Q: What does DFT-r2SCAN give for ScIn2N3 (space group P-3m1) (-1% biaxial strain in the (0001) plane)?
A: The lowest ω_opt(Γ) (< 0 if imaginary) is 111.8 1/cm, the average lattice thermal conductivity at 300 K is 14.11 W/(m K), the basal-plane (⊥ c) lattice thermal conductivity at T = 300 K is 14.81 W/(m K), the κL,c(300 K) is 12.71 W/(m K) and the mean κ_lat of the monoisotopic crystal at T = 300 K is 14.13 W/(m K).

Task: estimate the PET-MAD-S 1.6 (machine-learned potential) result for Na1 Rh1 S2 (space group R3̄m).
Answer: incompressibility 72 GPa

Q: What does PET-OMAD-S+D3(BJ) (machine-learned potential) give for In5PAs4 (space group R3m)?
A: The incompressibility is 60 GPa.

Task: estimate the DFT-r2SCAN result for Co3 Ge2 Sn1 (space group P6/mmm).
Answer: D(E) averaged from about 0.2 eV below to about 0.2 eV above EF 0.329 states/eV per atom

Q: What does DFT (LDA) give for Br4 Cl2 Rb2 Ti1 (space group I4/mmm) (remark: doubtful: it includes the strain energy of another functional's geometry)?
A: The ΔEf is -1.86 eV/atom.

Q: What does PET-OMAD-S (machine-learned potential) give for N2 Ta1 Ti1 (space group P3̄m1)?
A: The incompressibility is 285 GPa.

Q: What does DFT (LDA) give for ordered Rb₀.₅K₀.₅TlBr₁.₅Cl₀.₅ (space group Pm)?
A: The atomic volume is 33.2 Å3/atom.

Q: What does DFT (LDA) give for Ca1 Cu2 In1 (space group Pmma)?
A: The D(E) averaged from about 0.4 eV below to about 0.4 eV above EF is 0.434 states/eV per atom.

Task: estimate the PBEsol+SOC result for Co1 W3 (space group Pm3̄n).
Answer: net magnetization 0.30 μB/atom

Q: What does GW (G0W0@r2SCAN) give for BaVAsO6 (space group P312)?
A: The computed energy gap is 3.19 eV.

Task: estimate the vdW-DF2 result for Ga1 Mg2 (space group P6̄2m).
Answer: computed energy gap 0.00 eV

Q: What does DFT-PBEsol give for C1 Sc3 Tl1 (space group Pm3̄m)?
A: The mass per unit volume is 6.389 g/cm3, the avg. NN distance rNN is 2.438 Å, the lattice parameter a is 4.503 Å and the average Sc-site bond length (2 nearest neighbors) is 2.251 Å.
As measured, it has a = 4.517 Å (cubic antiperovskite).

Q: What does DFT (LDA) give for Ba2 Ca1 Pb1 Te4 (space group P2/m)?
A: The ΔEf is -1.38 eV/atom.

Q: What does WC give for Cs2SCl4Br2 (space group I4/mmm) (remark: doubtful)?
A: The directionally averaged hole effective mass (harmonic mean) is 2.257 mₑ.

Task: estimate the DFT-r2SCAN result for ordered MgS₀.₇₅Te₀.₂₅ (space group Cm) (remark: doubtful).
Answer: directionally averaged hole effective mass (harmonic mean) 0.636 mₑ

Task: estimate the DFT-PBEsol result for Li1 Na1 Se1 (space group F4̄3m).
Answer: lowest ω_opt(Γ) (< 0 if imaginary) 195.5 1/cm, one-third of the trace of the high-frequency dielectric tensor 4.132, polarization-averaged long-wavelength refractive index 2.033 and birefringence n∥ − n⊥ relative to the optic axis 0.000

Q: What does EAM (force field) give for Ag1 Pd3 Ta6 (space group Amm2) (remark: without LO-TO splitting)?
A: The ω_max(Γ) is 172 1/cm.

Q: What does TASK give for AuAlSe2 (space group I-42d)?
A: The directionally averaged hole effective mass (harmonic mean) is 0.490 mₑ.

Task: estimate the DFT-r2SCAN result for Ag1 Al1 Ni2 O4 (space group I4̄2m).
Answer: mass per unit volume 5.646 g/cm3, avg. NN distance rNN 1.886 Å, lattice parameter a 4.883 Å, unit-cell edge length c 7.801 Å and average Ni-site bond length (4 nearest neighbors) 1.957 Å

Q: What does HSE06+D3 give for Be2F3I (space group Cm)?
A: The computed lowest direct bandgap is 6.109 eV.

Task: estimate the PET-OMat-S (machine-learned potential) result for In1 Mg1 Pd1 Ti1 (space group P4mm).
Answer: ΔEf -0.39 eV/atom

Q: What does DFT-r2SCAN give for La6 O1 S1 Sc2 (space group Fm3̄m) (remark: doubtful: the cell and its end members may not have kept one structure)?
A: The enthalpy of mixing ΔH_mix from the Pm3̄m end members La₃ScO and La₃ScS is -8.519 meV atom⁻¹.

Task: estimate the DFT-HSE06 result for Ba1 O3 Sn1 (space group R3̄c).
Answer: computed energy gap 2.61 eV
Experimentally, Ba1 O3 Sn1 (cubic perovskite, Pm-3m) has a band gap of 2.99 eV (single crystal, 297 K, indirect, optical transmission).

Task: estimate the DFT-r2SCAN result for Br1 Cl1 H1 Na1 (space group Cm).
Answer: static dielectric constant 7.0